We ran r2SCAN on the hexagonal CaAlSi₄N₇(112̄0) surface (space group P6₃mc, no. 186) and found that its surface energy is 2.21 J/m². When trigonal Sc₂Hf₂Mn₆NiAl (space group P3̄m1, no. 164) is calculated with r2SCAN, the formation energy is -0.24 eV per atom.